Computed values

We ran transition-state theory on HSE06-D3(BJ)//r2SCAN+rVV10 on the reaction [C2H3O2]* + Ru(cymene)(chd) → [C2H3O2]Ru(cymene)* + chd (Ru(cymene)(chd) = (1,3-cyclohexadiene)(p-cymene)ruthenium) at a full inhibitor layer of acetic acid (bound by AcOH + OH* → C2H3O2* + H2O; 0.7 per nm²) on methyl-terminated amorphous SiO2 with residual OH (2.8 Si-CH3 and 1.4 OH per nm²), a model of SiOCH (10 Pa gas pressure, 1.45 nm² cell) (remark: not checked against measurements; from a constrained structure, not a true saddle; one patch of a glass that a learned potential made; the constraint may raise the top; the slab may have a lower form; the true top may be higher; with estimated vibrations) and found that its log10(r_net / s⁻¹) per site at 150 °C, competing reactions neglected is -34.0, its log10(r_net / s⁻¹) per site at 250 °C, competing reactions neglected is -28.1 and its log10(r_net / s⁻¹) per site at 350 °C, competing reactions neglected is -24.1.

When the gas-phase reaction C6H5NH2 + cyclo[OSiH2OSiH2] → C6H5NHSiH2OSiH2OH (second reactant: a molecular model of a siloxane ring of two Si; surface modeled: silica) is calculated with ωB97M-V//ωB97X-D3(BJ) (remark: not checked against measurements), the 298 K activation enthalpy for the singlet channel measured from the separated-reactant asymptote is 41.2 kJ mol⁻¹.

When hexagonal close-packed Zn (r2SCAN-relaxed structure) is calculated with LAK + Boltzmann transport with a constant mean free path (remark: the same calculation in r2SCAN missed its lab check; a component's sign depends on the scattering that is assumed), the ordinary Hall coefficient R0 at 295 K in a weak field parallel to a (negative for electron-like carriers) is 0.403 ×10⁻¹⁰ m³/C, the ordinary Hall coefficient R0 in the low-field limit (T = 295 K, H ∥ c, negative for electrons) is 3.95 ×10⁻¹⁰ m³/C and the direction-averaged ordinary low-field Hall coefficient RH at 295 K (negative for electrons) is 1.59 ×10⁻¹⁰ m³/C.

When tin at a Σ5 coincidence-site-lattice symmetric tilt boundary in fcc Rh, (310) plane and [001] tilt axis (solute coverage 1.09 atoms/nm²) is calculated with r2SCAN (remark: this method missed its lab check), the segregation energy at the most stable site, relative to the most stable site in bulk Rh (negative = bound) is -0.52 eV.